Task: estimate the DFT (PBE) result for Cd2SeSO8 (Amm2, No. 38) (1 + 1 superlattice).
Answer: mean bond length at the Se site for 4-fold coordination 1.676 Å

Q: What does DFT (PBE) give for Cd3MgSe2S2 (Cmm2, No. 35) (1 + 1 superlattice)?
A: The mean bond length at the Se site for 4-fold coordination is 2.646 Å.

Q: What does DFT (PBE) give for ZnCd3S2TeSe (Pm, No. 6) (2 + 2 superlattice)?
A: The mean bond length at the Se site for 4-fold coordination is 2.636 Å and the mean bond length at the Te site for 4-fold coordination is 2.769 Å.

Q: What does DFT (r2SCAN) give for Zn4TeSeS2 (Pm, No. 6) (2 + 2 superlattice)?
A: The mean bond length at the Se site for 4-fold coordination is 2.452 Å and the mean bond length at the Te site for 4-fold coordination is 2.585 Å.

Q: What does DFT (PBE) give for Cd2ZnSeSTe (Pmn21) (2 + 2 superlattice)?
A: The mean bond length at the Se site for 4-fold coordination is 2.644 Å.